First-principles data

Ge3Ta5C5Sn3 [P3m1] (2 GPa) was studied in rev-vdW-DF2, where its electronic density of states near the Fermi level (within about 0.4 eV) equals 0.532 states/eV per atom. HgLi3B4C4 [P2/m] was studied in DFT-PBE, where its electronic density of states near the Fermi level (within about 0.4 eV) equals 0.188 states/eV per atom.